Task: estimate the DFT-PBE result for O6Pb2SbSc [P4/mmm] (biaxially strained by +3.6% in the (100) plane, cell otherwise fixed).
Answer: electron effective mass 0.37 m0